DFT results

When Pb2Bi2S5 (P3m1) (P3m1-ordered, unlike-pair fraction 36%) is calculated with HSE06 (remark: doubtful: it includes the strain energy of another functional's geometry), the energy relative to the P-3m1 ordering with 29% unlike pairs is 23.99 meV/atom.
We ran HSE06 on Sn2In2Te5 (P3m1) (P3m1 order with 21% unlike pairs) (remark: doubtful: it includes the strain energy of another functional's geometry) and found that its energy relative to the P-3m1 ordering with 29% unlike pairs is 5.579 meV/atom.